Simulation summary

Task: estimate the ωB97M-V/SMD//B3LYP-D4 with no outer waters result for the aqueous conversion of C3H4O4 (singlet, protonated at carboxyl O ×2) to C3H4O4 (singlet, closed by a hydrogen bond from an acidic OH to another of its oxygens, protonated at carboxyl O ×2) (ligand, in any protonation state: malonate) (remark: not checked against measurements).
Answer: standard-state Gibbs free energy change (25 °C) -3.6 kJ/mol

Q: What does ωB97X-D3(BJ) give for gaseous Al(iPr-amd)Cl2 (iPr-amd: N,N'-diisopropylacetamidinate)?
A: The permanent electric dipole moment (μ) is 6.50 D.

Q: What does r2SCAN+rVV10//rev-vdW-DF2 give for MoH2 on Si-terminated Mo3Si(110) (remark: the same calculation in rev-vdW-DF2 missed its lab check)?
A: The formation energy relative to Mo(s) and H2(g) is 0.49 eV.

Task: estimate the HSE06 result for Sn on In's site next to a vacancy of Zn in InGaZnO4 [P2/m] (Ga and Zn ordered in rows, charge 0, spin 1/2, on the In site with 6 O at a mean 2.19 Å, about C1 symmetry, nucleus: O with 2 Ga at 1.89 to 1.91 Å and 1 Zn at 2.04 Å, 2.71 Å from the atom with the most spin) (remark: this charge is never the stable one).
Answer: site-projected net spin of p character (PAW sphere) 0.027 electrons

Q: What does r2SCAN+rVV10 give for an MFM capacitor at V = 0 (film: Pca21 Hf0.5Zr0.5O2 (001), both electrodes: TiN (111) with Ti termination) (8 cation planes thick, ordered alloy, rock-salt TiN strained to fit the film, abrupt single-domain model, polarization counted from cubic fluorite, with 1 O removed for each outermost cation at its top interface) (remark: not checked against measurements)?
A: The V_top for equally stable P↑ and P↓ states (first order) is 0.03 V.

Q: What does optB88-vdW//rev-vdW-DF2 give for breakdown of MoO2(CH3)Cl already adsorbed on molybdenum (111) into MoO2Cl* and CH3* (remark: the same calculation in rev-vdW-DF2 missed its lab check)?
A: The energy barrier for the surface reaction from the adsorbed initial state is 0.02 eV.

Task: estimate the ωB97X-D3(BJ) result for gaseous InH2(NHtBu)⁺ (doublet, cation of: (tert-butylamido)dihydridoindium).
Answer: r(In-H) (center to ligand) 1.680 Å, In–N distance 2.233 Å, H–In–H valence angle 151 degrees and H–In–N interatomic angle 105 degrees

Task: estimate the HSE06-D3(BJ)//r2SCAN+rVV10 result for the reaction Ga(CH3)2* → GaCH3* + CH3* (decomposition of an adsorbed fragment; the group's CH3 moves to a surface Ga atom that is bonded to its site, and its Ga atom bonds to a surface As atom that is two bonds from its site) at two bonded surface atoms (Ga-CH3 and As-Ga(CH3)2) on otherwise uncovered (110) surface of GaAs (surface supercell of 1.35 nm²) (remark: not checked against measurements).
Answer: reaction energy ΔE 0.25 eV

Q: What does LC-ωPBE-D3(BJ)/SMD//B3LYP-D4 give for the aqueous oxidation of the Si-H bond of Si(OH)F2-H by HO2⁻ (3 further explicit waters, etchant at 1 mol/L, multistep oxidation) (remark: this method missed its lab check)?
A: The relative Gibbs energy of the pre-reactive complex (25 °C, separated reactants as zero) is -26.0 kJ/mol, the ΔG(INT) vs. separated reactants (adduct, 25 °C) is -40.5 kJ/mol, the Gibbs free energy of TS2 (H–O formation, Si–H and O–O cleavage, H transfer) relative to the separated reactants at 25 °C is 53.3 kJ/mol and the G(product complex) − G(separated reactants) at 25 °C is -495.0 kJ/mol.

Q: What does r2SCAN with a full core hole give for an O atom (neighbours Ga at 1.81 Å (which has 5 O), In at 2.08 Å (5 O), In at 2.09 Å (6 O)) in amorphous In-Ga mixed oxide with a molar In-to-Ga ratio of 3:1 (quenched structure 1, no defects, broadening of 1 eV, energy axis shifted so the ZnO peak matches experiment) (remark: such values missed their lab check; a learned potential made the glass)?
A: The O K-edge XANES onset energy at σ = 0.25 Mb is 531.96 eV, the center of gravity of the O K-edge absorption from 528 to 548 eV is 538.80 eV, the position of the 1st of 3 absorption peaks at the O K edge is 534.8 eV, the O K-edge photoabsorption peak location (no. 2 of 3) is 540.2 eV and the O K-edge absorption peak energy (3rd of 3 peaks) is 543.3 eV.

Q: What does B3LYP-D4/C-PCM give for aqueous-phase Si–H bond breaking induced by OH⁻ in the Si(GeH3)F2–H cluster representing SiGe (with 3 extra explicit water molecules and 1 M etchant, via an associative route) (remark: this method missed its lab check; another path, with a much lower barrier, may be taken instead)?
A: The increase in Gibbs energy at 25 °C across the pair of points setting the barrier in ωB97M-V is 81.8 kJ/mol.

Task: estimate the CCSD(T)//ωB97X-D3(BJ) result for the electron-attachment-induced fragmentation of vapor-phase MgCl(SH) into Mg(SH)⁻ and neutral Cl (remark: not checked against measurements).
Answer: 0 K thermochemical threshold energy 3.31 eV

Task: estimate the transition-state theory on r2SCAN+rVV10 result for the reaction O-H* + RuO4 → O-RuO3(OH)* at a full inhibitor layer of 1,3-dimethylimidazol-2-ylidene (bound by IMe + H* → C5H9N2*; 0.7 per nm²) on amorphous SiO2 surface with an OH density of 4.1 nm⁻² (1.45 nm² supercell, gas pressure 10 Pa) (remark: not checked against measurements; one patch of a glass that a learned potential made; the slab has a lower form; with estimated vibrations).
Answer: log10 of the forward prefactor in s⁻¹ at 250 °C, with the adsorbed state as the initial state 11.2 and common logarithm of the forward reaction rate coefficient (per second, from the adsorbed state) at 250 °C -1.5

Q: What does r2SCAN on r2SCAN+rVV10 geometries give for a free-standing (001) slab of polar orthorhombic (Pca21) Hf0.5Zr0.5O2 with 6 cation layers (polar axis c, Hf and Zr in alternate planes, with 1 × (O replaced by NH) on each face per 26 Å² cell, faces named by its polarization as cut) (remark: not checked against measurements)?
A: The E_rel of the parent crystal (reference: bulk monoclinic P21/c) is 55.3 meV per cation.

Task: estimate the optB88-vdW//r2SCAN+rVV10 result for the reaction O-H* + Hf(NMe2)4 → O-Hf(NMe2)3* + HNMe2 (Hf(NMe2)4 = tetrakis(dimethylamido)hafnium) on a-MoO3 with 4.1 OH/nm² (Mo native oxide model) (supercell area of 1.46 nm²) (remark: not checked against measurements; its electronic state is in doubt; one patch of a glass that a learned potential made).
Answer: overall energy change of reaction from isolated reactants to isolated products -1.81 eV

Q: What does transition-state theory on r2SCAN+rVV10 give for the reaction C5H9O2* + H2 → tBuCOOH + H* at a full inhibitor layer of pivalic acid (bound by tBuCOOH → C5H9O2* + ½ H2; 3.4 per nm²) on clean (111) surface of copper (1.48 nm² supercell, gas pressure 10 Pa) (remark: this method missed its lab check on layers' densities and losses)?
A: The E_a(from adsorbed state, 250 °C) in the Arrhenius rate law is 0.64 eV, the log10 of the forward prefactor in s⁻¹ at 250 °C, with the adsorbed state as the initial state is 11.9, the common logarithm of the forward reaction rate coefficient (per second, from the adsorbed state) at 250 °C is 5.7, the log10 of the reverse rate constant in s⁻¹ at 250 °C is 8.8, the activation energy from the local Arrhenius slope for gaseous product desorption at 250 °C is 0.60 eV and the log10 of the frequency factor for desorption of the gaseous product in s⁻¹ at 250 °C is 17.9.

Task: estimate the r2SCAN result for an O atom (bonded to 2 In and 1 Zn; 3.05 Å from the defect) at interstitial H (charge +1; as a hydroxyl; nearest metals Zn at 2.6 Å, In at 2.6 Å, In at 2.6 Å, Zn at 3.0 Å and Ga at 3.0 Å) in amorphous phase of In-Ga-Zn-O with 2:1:1 cation stoichiometry (remark: such values missed their lab check; a learned potential made the glass).
Answer: oxygen-17 quadrupolar coupling C_Q 5.47 MHz and quadrupolar asymmetry parameter η_Q 0.74

Task: estimate the r2SCAN+rVV10 result for an MFM capacitor at V = 0 (film: Pca21 HfO2 (001), both electrodes: ZrN (111) with Zr termination) (8 cation monolayers, rocksalt ZrN epitaxially strained to the ferroelectric, atomically sharp interfaces, monodomain, P referenced to the Fm-3m fluorite phase) (remark: not checked against measurements).
Answer: mean bulk cation–anion polar displacement along the out-of-plane direction 0.29 Å

Task: estimate the r2SCAN + Landauer transport result for a (101) twin boundary containing interstitial H atoms in TiSi2 (Strukturbericht C54) (solute density 1.24 per nm², axis labels chosen so that a < b < c) (remark: this method missed its lab check on pure metals' clean boundaries; the solute hardly binds there; the solute's site lies off the boundary plane; may not be converged).
Answer: ΔRA relative to the clean boundary 0.1 fΩ m², area-normalized resistance 1.08 fΩ m², mean reflection coefficient for electrons 41.0 % and area-normalised Landauer conductance, G/A 0.3794 ×10¹⁵ S/m²

Task: estimate the transition-state theory with Eckart tunneling on PBE0-D3(BJ)//ωB97X-D3(BJ) result for the gas-phase oxidative addition Rh(acac)(cod) + NH3 → RhH(acac)(NH2)(cod) (acac: acetylacetonate, cod: 1,5-cyclooctadiene) (remark: the same calculation in ωB97M-V missed its lab check on rates; may be far slower at low pressure).
Answer: log10 of the high-pressure-limit rate constant (cm³ molecule⁻¹ s⁻¹) at 100 °C -36.5, log10 of the high-pressure-limit rate constant (cm³ molecule⁻¹ s⁻¹) at 200 °C -31.6, log10 of the high-pressure-limit rate constant (cm³ molecule⁻¹ s⁻¹) at 300 °C -28.4 and log10 of the high-pressure-limit rate constant (cm³ molecule⁻¹ s⁻¹) at 400 °C -26.1

Task: estimate the PBEsol ΔSCF on r2SCAN+rVV10 geometries result for a surface Ni atom (bonded to 6 Al and 3 Ni, and to C of the adsorbate; 0.1 Å below the adsorbate-free surface's top heavy atom; one of 2 alike) beside reacted Cr(CO)6 (split into C5CrO5 (on Al and Ni) and CO (on Ni)) on NiAl(110) (clean surface) (areal coverage of 1.08 per square nanometer) (remark: its lab check passed, but had no case like this; other products may be lower).
Answer: Ni 2p3/2 binding energy (referenced to the Fermi level, calibrated to one measured line) 852.91 eV and nickel 2p3/2 core-electron binding energy shift (ΔCEBE) from the same level in the substrate 0.04 eV

Task: estimate the r2SCAN+rVV10//rev-vdW-DF2 result for copper–ligand bond scission Cu(CH3CH(CH2)CH3)* → Cu* + CH3CH(CH2)CH3* on Al-terminated θ-CuAl2(001) (remark: the same calculation in rev-vdW-DF2 missed its lab check).
Answer: energy barrier for the surface reaction from the adsorbed initial state 0.58 eV

Task: estimate the ωB97X-D3(BJ) result for gaseous GeCl3(dmp)⁻ (doublet, anion of: trichloro(3-dimethylaminopropyl)germane).
Answer: ZPE correction 4.699 eV

Task: estimate the transition-state theory on rev-vdW-DF2//r2SCAN+rVV10 (no better than guessing on published processes) result for the initial uptake of methoxo(methyl)bis(methylcyclopentadienyl)hafnium after the inhibitor (dimethylamino)trimethylsilane (100 Pa; a full layer wherever it stays) on clean Cu(111) vs. amorphous SiO2 with 4.1 OH/nm² (precursor partial pressure 10 Pa) (remark: this method missed its lab check on sticking probabilities; first steps on ideal surfaces, not a film's selectivity; one patch of a glass that a learned potential made; the limits are for a further step that takes 1 s or no time; the reference surface relaxed to a lower form; the slab has a lower form; this approach missed its lab check on selectivity; uptake on Cu(111) may be too high; uptake on SiO2 is rough).
Answer: lower limit of log10 r_uptake(Cu(111)) − log10 r_uptake(SiO2) at 150 °C 29.7, lower limit of log10 r_uptake(Cu(111)) − log10 r_uptake(SiO2) at 250 °C 24.3, upper limit of the log10 uptake-rate ratio Cu(111)/SiO2 at 150 °C 38.0 and upper limit of the log10 uptake-rate ratio Cu(111)/SiO2 at 250 °C 31.0

Task: estimate the ωB97M-V/SMD//B3LYP-D4 with 12 explicit outer waters result for the aqueous equilibrium [Co(NH3)(H2O)5]²⁺ + NH3 ⇌ [Co(NH3)2(H2O)4]²⁺ + H2O (remark: this method missed its lab check; the method's mean absolute error on like measurements is 1.8 log units).
Answer: log10 K_assoc at T = 25 °C 3.7 and standard reaction Gibbs energy at 25 °C -21.3 kJ/mol

Task: estimate the RPBE//rev-vdW-DF2 result for the bond scission of adsorbed BCl2 that gives BCl* and Cl* on iridium (111) (remark: not checked against measurements).
Answer: ΔE of reaction with adsorbates at infinite separation -0.69 eV

Task: estimate the RPBE//rev-vdW-DF2 result for HF* dissociation to F* and H* on γ-TiAl(110) with Al termination.
Answer: energy barrier for the surface reaction from the adsorbed initial state 0.35 eV and apparent activation energy relative to the gas-phase reactant 0.21 eV

Task: estimate the PBE0-D3(BJ)/SMD//B3LYP-D4 result for the oxidation of the Si–Ge bond in Si(GeH3)(OH)2-GeH3 (a cluster model of SiGe) by aqueous H2O2 in the presence of F⁻ (3 more explicit waters, c(etchant) = 1 mol/L, etchant preassembled, oxidation in multiple steps) (remark: this method missed its lab check; the vibrations don't confirm a saddle).
Answer: relative free energy of TS2 at 25 °C (Si-Ge cleavage, separated reactants taken as zero) 27.7 kJ/mol

Q: What does r2SCAN give for As(N)–V(Ga) in GaN (total magnetic moment 1 μB for q = -2 and 0 μB for q = -3) (remark: one charge would lose its carrier to a band; such values missed their lab check)?
A: The spectral width of the emission at T = 0 K (h⁺ capture, initial q = -3) is 0.34 eV.

Q: What does ωB97M-V//ωB97X-D3(BJ) give for dissociative electron ionisation of an isolated AuCl(CO) molecule into AuCl⁺, neutral CO and 2 outgoing electrons (remark: not checked against measurements)?
A: The 0 K thermochemical threshold energy is 12.43 eV.

Task: estimate the r2SCAN-D4//ωB97X-D3(BJ) result for dissociative electron ionisation of an isolated CF3CH2 molecule into CF3⁺, neutral CH2 and 2 outgoing electrons (parent molecule: 2,2,2-trifluoroethyl radical) (remark: not checked against measurements).
Answer: 0 K thermochemical threshold energy 13.48 eV

Task: estimate the detailed balance with unit sticking on optB88-vdW//rev-vdW-DF2 result for Al(CH3CH(CH2)CH3)2Cl on Al-terminated RuAl(100) (remark: the same calculation in rev-vdW-DF2 missed its lab check on binding energies).
Answer: log10 of the desorption rate constant in s⁻¹ at 200 °C -3.1, log10 of the desorption rate constant in s⁻¹ at 300 °C 0.7 and log10 of the desorption rate constant in s⁻¹ at 400 °C 3.4